{"compound": "Pb on amorphous Al2O3", "method": "r2SCAN", "remark": "a learned potential made the glass", "work function of the parted electrode [eV]": 3.84, "unrelaxed work of separation [J/m²]": 0.256}
{"compound": "AuPt/Al₂O₃ stack", "method": "r2SCAN", "remark": "a learned potential made the glass", "work function of the parted electrode [eV]": 5.29, "unrelaxed work of separation [J/m²]": 0.828}
{"compound": "Sr on amorphous HfO2", "method": "r2SCAN", "remark": "a learned potential made the glass", "work function of the parted electrode [eV]": 2.54}
{"compound": "Au/ZrO₂ stack", "method": "r2SCAN", "remark": "a learned potential made the glass", "work function of the parted electrode [eV]": 5.14, "unrelaxed work of separation [J/m²]": 0.396}